{"formula": "LiEu2AlSi2", "sg": "Ibam, no. 72", "xc": "r²SCAN", "shortest Al–Si distance [angstrom]": 2.59, "shortest Li–Si distance [angstrom]": 2.68, "shortest Eu–Si distance [angstrom]": 3.14}
{"formula": "Hf2AsN", "sg": "P63/mmc, no. 194", "xc": "r²SCAN", "shortest Hf–N distance [angstrom]": 2.30, "shortest Hf–As distance [angstrom]": 2.70}
{"formula": "C9H16N3O5P", "sg": "P-1, no. 2", "xc": "r2SCAN+rVV10", "shortest P–O distance [angstrom]": 1.50}
{"formula": "Ba4Co2S4I5", "sg": "I4/m", "xc": "r2SCAN+rVV10", "shortest Co–S distance [angstrom]": 2.20, "shortest Ba–S distance [angstrom]": 3.14, "shortest Ba–I distance [angstrom]": 3.53}
{"formula": "YV6Ge6", "sg": "P6/mmm, no. 191", "xc": "r²SCAN", "shortest V–Ge distance [angstrom]": 2.58, "Ge–Ge nearest-neighbor distance [angstrom]": 2.69, "shortest Y–Ge distance [angstrom]": 2.87}
{"formula": "Y4Ga2O9", "sg": "P21/c, no. 14", "xc": "r²SCAN", "shortest Ga–O distance [angstrom]": 1.80, "shortest Y–O distance [angstrom]": 2.20}
{"formula": "Ag2V3SeS6", "sg": "Amm2, no. 38", "xc": "r²SCAN", "shortest V–S distance [angstrom]": 2.34, "shortest Ag–S distance [angstrom]": 2.47, "shortest Se–S distance [angstrom]": 2.50}
{"formula": "Sc4RuCu2Zn", "sg": "R-3m, no. 166", "xc": "r²SCAN", "shortest Sc–Ru distance [angstrom]": 2.73, "shortest Sc–Cu distance [angstrom]": 2.76, "shortest Sc–Zn distance [angstrom]": 2.85}
{"formula": "Pm2O3", "sg": "Ia-3", "xc": "r²SCAN", "shortest Pm–O distance [angstrom]": 2.34}
{"formula": "Mg6Ag2Ga", "sg": "Immm, no. 71", "xc": "r²SCAN", "shortest Mg–Ag distance [angstrom]": 2.69, "shortest Ag–Ga distance [angstrom]": 2.77, "shortest Mg–Ga distance [angstrom]": 2.90}
{"formula": "Mg3Rh2P2", "sg": "Pbcm, no. 57", "xc": "r²SCAN", "shortest Rh–P distance [angstrom]": 2.31, "shortest Mg–P distance [angstrom]": 2.65}
{"formula": "BaIr4B4", "sg": "P42/n, no. 86", "xc": "r²SCAN", "B–B nearest-neighbor distance [angstrom]": 1.91, "shortest Ir–B distance [angstrom]": 2.14, "shortest Ba–B distance [angstrom]": 2.97}